First-principles data

We ran GGA-PBEsol on Cd₆ZnS₇ (cadmium zinc sulfide) (Cm, no. 8) ([100]–[010] shear strain: +2.25%) and found that its hole mass (harmonic mean over directions) is 0.303 m_e, its energy relative to the unstrained cell is 1.028 meV/atom and its shear stress is 0.608 GPa.
When CoV₂Se₄ (cobalt vanadium selenide) (C2/m, no. 12) (uniaxial strain ∥ [100]: +2%, transverse dimensions constant) is calculated with r²SCAN, the density of states within about 0.2 eV of the Fermi level is 0.666 states/eV per atom, the energy relative to the unstrained cell is 3.032 meV/atom and the uniaxial stress, positive in tension is 2.824 GPa.
When Y₄Ga₃AlN₈ (yttrium gallium aluminum nitride) (P4̄, no. 81) is calculated with GGA-PBE, the density is 5.120 g/cm³, the mean distance to the nearest neighbour is 2.054 Å, the lattice constant a is 5.178 Å, the lattice constant c is 8.514 Å and the mean distance from the Y site to its 4 nearest neighbours is 2.287 Å.
When ScBiO2Te (I4mm) (-3% biaxial strain in the (110) plane, other dimensions held) is calculated with PET-OMAD-S (machine-learned potential) (remark: without LO-TO splitting), the highest zone-center phonon frequency is 514 cm-1.